We ran PET-MAD, by heating in classical dynamics on monoclinic Al1 O4 P1 (space group C2) (temperature: 1200) and found that its temperature of its mean structure's first change of symmetry in dynamics under a universal potential is 112 K.